First-principles data

1. InAuNiSn [C2/m, #12]: HSEsol calculated band gap E_g 0.00 eV
2. MgLaCu2 [P63/mmc, #194]: r²SCAN length of lattice vector a 4.538 Å, c lattice constant 9.385 Å, mass per unit volume 5.760 g cm⁻³, nearest-neighbor distance averaged over all atoms 2.730 Å, separation of the closest pair of atoms 2.676 Å; vs observed: a = 4.67, c = 8.873 Å (ZrPt2Al type)
3. Y2IrPt3Al4 [P-4m2], In substituting for Al (site 1 of 3), 1 in 16: HSE substitution energy 1.04 eV
4. Pd2Au3Sn2(110) surface [C2/m, #12], 9.8 Å slab: vdW-DF3-opt2 (remark: doubtful: it includes the strain energy of another functional's geometry) surface energy per unit area 0.97 J/m²
5. Sr3In11 [C2/m, #12], K-on-Sr substitution (12-fold site), site fraction 1/6: GGA-PBEsol substitution energy 1.06 eV
6. HfPt2NiSi4 [Pm, #6], Al-on-Si substitution (next to 2 Ni), site fraction 1/16: vdW-DF2 (remark: doubtful: it includes the strain energy of another functional's geometry) substitution energy -0.83 eV
7. CoNi3Cu2(11-20) surface [P3m1, #156], 4.9 Å slab: r²SCAN nearest-neighbor distance averaged over all atoms 2.382 Å, vertical distance between the film's topmost and bottommost nuclei 3.661 Å, separation of the closest pair of atoms 2.352 Å
8. Sr4Zn2N2AsP [Pm]: HSE calculated band gap E_g 1.55 eV
9. Cs2LiSb [Cmcm, #63]: rev-vdW-DF2 (remark: doubtful) harmonic average of the effective mass of holes over crystal directions 1.560 m₀
10. La8Ga6AlTl [Fmm2, #42]: vdW-DF-cx electronic DOS in a window of about ±0.4 eV centered on the Fermi energy 1.121 states/eV per atom
11. TlAlI4 [P21/c, #14]: GGA-PBEsol calculated widest band gap in the vicinity of the Fermi level 3.296 eV, calculated energy gap between occupied and unoccupied states 3.296 eV
12. Ba2La2Co4O11 [Pmmm, #47], neutral Ba vacancy, calculated in a cell of 38 atoms: GGA-PBEsol electronic DOS in a window of about ±0.4 eV centered on the Fermi energy 0.661 states/eV per atom, near-E_F spin polarization -55.55 %, net μ_spin per cell 15.6 μ_B, largest on-site spin moment 1.839 μ_B
13. Th3P4-type Pa3As4, Ge-on-As substitution, site fraction 1/16: HSE electronic DOS in a window of about ±0.4 eV centered on the Fermi energy 0.962 states/eV per atom
14. ZrTi5C6(010) surface [C2/m, #12], 9.3 Å slab: r²SCAN electronic DOS in a window of about ±0.2 eV centered on the Fermi energy 0.304 states/eV per atom
15. Rh2PtAl [I-4m2, #119]: r²SCAN length of lattice vector a 3.864 Å, c lattice constant 7.537 Å
16. SnPt2S2Se4 [P3m1, #156], neutral S vacancy (next to 3 Sn), 36 atoms per supercell, pure elements as reference: r2SCAN+D3(BJ) defect formation energy 2.01 eV